Simulation summary

optB88-vdW gives Ca1 Sn1 (space group Cmcm) (fixed BaSn cell) a near-Fermi-level density of states (DOS, window half-width ≈ 0.2 eV) of 0.514 states/eV per atom and a Fermi-surface average of vF of 4.039 10⁵ m/s.